Calculated properties

Compound	Symmetry	Theory	Cell volume per atom [Å³/atom]
monoclinic SnGeSi₄	#10	r2SCAN meta-GGA	23